Computed values

* KRb2CsI4 (Cmmm, no. 65): r2SCAN+D4 hole mass (harmonic mean over directions) 1.200 m_e, highest zone-centre vibration of the computed cell 107.4 cm⁻¹, energy of mixing from Rb3KI4 and Cs3KI4 in the Cmmm structure -1.420 meV/atom
* Hg2BeMgS4 (I-42m, no. 121): r2SCAN meta-GGA hole mass (harmonic mean over directions) 0.384 m_e
* Cd3Mg4O7 (I4/mmm, no. 139): r2SCAN meta-GGA hole mass (harmonic mean over directions) 0.727 m_e
* KTaAs2 (I-42d): WC hole mass (harmonic mean over directions) 0.564 m_e
* HgBaRbAs (F-43m, no. 216): TASK hole mass (harmonic mean over directions) 0.416 m_e
* CsMgSb (P4/nmm): LDA (VWN) hole mass (harmonic mean over directions) 0.511 m_e
* LiNaK2Te2 (P-4m2, no. 115): DFT-LDA (remark: doubtful) hole mass (harmonic mean over directions) 0.620 m_e
* PbSnMg2S2Se2 (Cm, no. 8): HISS hole mass (harmonic mean over directions) 0.542 m_e, highest zone-centre vibration of the computed cell 327.4 cm⁻¹, energy of mixing from MgPbSSe and MgSnSSe in the C2/m structure 0.577 meV/atom
* WInN3 (P21/m, no. 11): GGA-PBEsol hole mass (harmonic mean over directions) 1.856 m_e, shear modulus (Hill average) 38.34 GPa, Young's modulus (Hill average) 101.1 GPa, highest zone-centre vibration of the computed cell 924.9 cm⁻¹, Poisson's ratio (Hill average) 0.319, longitudinal speed of sound in a polycrystal 4.405 km/s
* YGaCO (P63mc): GGA-PBEsol hole mass (harmonic mean over directions) 0.483 m_e, shear modulus (Hill average) 94.37 GPa, Young's modulus (Hill average) 235.7 GPa, elastic constant C11 298.7 GPa, elastic constant C12 81.67 GPa
* Cu2LuLaO4 (P-3m1, no. 164): mBEEF (remark: doubtful) hole mass (harmonic mean over directions) 5.040 m_e
* Sn3Pt4Ti4Si (Pmm2, no. 25): r2SCAN meta-GGA (remark: doubtful) hole mass (harmonic mean over directions) 0.700 m_e